First-principles data

Task: estimate the DFT-HSE06 result for a film with its surfaces parallel to the (0001) planes of V₄Mo intermetallic (parent-cubic {111} orientation, with a thickness of about 9 Å).
Answer: calculated Eg 0.00 eV

Task: estimate the rMS-RPBEl result for tetragonal LaPdAgSn₂ intermetallic (P4/nmm).
Answer: calculated Eg 0.00 eV

Task: estimate the DFT-PBEsol result for tetragonal Ti₃Au₄ intermetallic (I4/mmm).
Answer: calculated Eg 0.00 eV

Q: What does DFT-PBEsol give for a (001) slab of tetragonal Ra₂ZrO₄ (radium zirconium oxide) (I4/mmm) (13.8 Å thick film)?
A: The calculated Eg is 2.70 eV.

Task: estimate the DFT-HSE06 result for the (101) surface of Ti4NbGe3 (I4/mcm) (6.8 Å film).
Answer: calculated Eg 0.00 eV

Q: What does GW (G0W0 from r²SCAN) give for a 2D sheet of monoclinic WMoS₃Se (Cm) (2L)?
A: The calculated Eg is 1.68 eV.

Q: What does DFT-r2SCAN give for a (010) slab of monoclinic CaY₅Se₆ (calcium yttrium selenide) (C2/m) (6.0 Å thick film)?
A: The calculated Eg is 0.00 eV.

Task: estimate the N12-SX result for monoclinic Na₂AlF₅ (sodium aluminum fluoride) (C2/m).
Answer: calculated Eg 8.88 eV

Q: What does HISS give for trigonal Zr₃S₅Te (P31m)?
A: The calculated Eg is 1.73 eV.

Q: What does HSE06@PBE give for a sheet of W2SnS4Se2 (Cm) (2 layers)?
A: The calculated Eg is 0.89 eV.

Q: What does EV93 give for the (110) surface of TiAuAl (F-43m) (10.7 Å film)?
A: The calculated Eg is 0.00 eV.

Task: estimate the DFT-r2SCAN result for hexagonal K₄MgCdSn₂ intermetallic (P-6m2).
Answer: calculated Eg 0.00 eV

Q: What does DFT-HSE06 give for a (100) slab of orthorhombic Zr₃CoGe₂ (zirconium cobalt germanide) (Pnma) (5.3 Å thick film)?
A: The calculated Eg is 0.00 eV.

Task: estimate the rMS-RPBEl result for a (001) slab of monoclinic ZrTa₅Ru₆ intermetallic (P2/m) (13.6 Å thick film).
Answer: calculated Eg 0.00 eV

Q: What does DFT-PBEsol give for tetragonal Mn₁₀FeCoNi₈ intermetallic (I4/m)?
A: The calculated Eg is 0.00 eV.

Q: What does DFT-PBEsol give for the (110) surface of BaScAgS2Se (Cmcm) (3.8 Å film)?
A: The calculated Eg is 0.99 eV.